| crystal | symmetry | method | remark | result |
|---|---|---|---|---|
| Cs2LiLa(BO3)2 | #57 | DFT-r2SCAN | - | average atomic basin volume of cesium from Bader analysis 32.5 Å³; average atomic basin volume of lithium from Bader analysis 3.0 Å³; average atomic basin volume of lanthanum from Bader analysis 18.8 Å³; average atomic basin volume of boron from Bader analysis 1.6 Å³; average atomic basin volume of oxygen from Bader analysis 16.9 Å³ |
| MoSi2-type Au2Al | - | DFT-r2SCAN | metallic, and in good metals electrons carry most of the heat | ratio of bulk modulus to shear modulus 4.97; longitudinal wave velocity 3.66 km s⁻¹; transverse acoustic velocity 1.46 km s⁻¹; vm 1.65 km s⁻¹; T_Debye 193 K; lower limit of lattice thermal conductivity 0.57 W/mK |